Calculated properties

Within rev-vdW-DF2, SiH2I2(ads) on TaSi2(10-12) (Si-term., 7.9 CH3O/nm² preadsorbed) (in-plane cell area 1.53 nm²) (remark: the surface itself rearranges; the layer rearranges into a lower form than its reference; an adsorbed state may be short-lived; it may split as it lands; the layer has a lower arrangement that the search missed; the search may have missed a lower arrangement of the layer; may include a further rebuilding of the surface) is found to have a maximum I–Si bond distance in the adsorbate of 2.46 angstrom and a d(Si–H) in the adsorbate of 1.49 angstrom.